First-principles data

crystal & space group & system & functional & formation energy [eV per atom] & experimental value \\
\hline
tetragonal thorium nitride iodide & P4/nmm & - & HSE & -1.9 & - \\
pilsenite (Bi4Te3) & R-3m & - & optB86b-vdW & -0.2 & - \\
orthorhombic RbKPtTe2 & Imm2 & - & r2SCAN+rVV10 & -0.9 & - \\
trigonal Cs2In2Sb2O7 & P-3m1 & - & r2SCAN+rVV10 & -1.7 & - \\
tetragonal ScCo2B2 & I4/mmm & - & r²SCAN & -0.6 & - \\
rhombohedral Ca2LuAsO6 & R-3 & - & r²SCAN & -2.8 & - \\
Rb2CuTaSe4 & Fddd & - & r2SCAN+rVV10 & -1.1 & - \\
rhombohedral RaZr4S8 & R3m & - & r²SCAN & -1.9 & - \\
monoclinic LiPSe3 & C2/m & - & r²SCAN & -0.5 & - \\
monoclinic BaSeS & Cc & - & vdW-DF-cx & -1.5 & - \\
NH4IBr2 & P-42m & - & HSE06+D3 & -0.5 & - \\
cubic NaWO3 & - & - & r2SCAN+rVV10 & -2.3 & - \\
LuPtSn & Pnma & - & r²SCAN & -1.1 & - \\
Ca3La(BO3)3 & Ama2 & - & GGA-PBEsol & -3.0 & - \\
orthorhombic copper scandium oxide & Pnnm & without spin polarization & r²SCAN & -2.4 & - \\
orthorhombic TaNbO5 & Pmn21 & - & PBE+D3 & -2.7 & - \\
trigonal K6HCl3 & P3m1 & - & r2SCAN+rVV10 & -1.4 & - \\
trigonal HfAs2Se2 & P-3m1 & - & r2SCAN+D4 & -0.9 & - \\
rhombohedral K2Na2CdP2 & R-3m & - & r2SCAN+rVV10 & -0.4 & - \\
Na4BeAs2 & R-3m & - & r²SCAN & -0.5 & - \\
tetragonal Zr2TiGeO8 & I-4 & - & r²SCAN & -3.2 & - \\
Tc4Fe2GeSi & R-3m & - & GGA-PBE & -0.2 & - \\
orthorhombic HfTiBr4 & Pmmn & - & r2SCAN+D4 & -1.3 & - \\
triclinic YAu2Cl7 & P1 & - & r2SCAN+D4 & -1.3 & - \\
monoclinic Ag2GeBr6 & C2/m & - & r2SCAN+rVV10 & -0.5 & - \\
monoclinic HgSnP2Se6 & P21 & - & r2SCANh & -0.2 & - \\
ScFeP & Pnma & - & r2SCAN+rVV10 & -1.1 & - \\
rhombohedral thallium indium diselenide & R3m & - & r2SCAN+rVV10 & -0.6 & - \\
trigonal SrHgBi & P3m1 & without spin polarization & r²SCAN & -0.6 & - \\
tetragonal antimony(III) oxychloride & P4/nmm & - & r²SCAN & -1.2 & SbOCl (P21/c): formation enthalpy -374 kJ/mol (single crystal, 298 K) \\
tetragonal BaAc2CdO5 & I4/mcm & - & r²SCAN & -2.9 & - \\
orthorhombic niobium dioxyfluoride & Pma2 & - & r2SCAN+rVV10 & -3.1 & - \\